According to SevenNet-l3i5 (machine-learned potential), a sheet of phosphorus (P) has a softest optical mode frequency at q = 0 (negative if unstable) of 139.1 cm-1.
At the GGA-PBEsol level, Ba2Ag2PBi in P-6m2 (-0.75% equibiaxial strain in (11-20)) (remark: doubtful) shows a density of electronic states g(E) within roughly 0.2 eV on either side of the Fermi level of 0.079 states/eV per atom.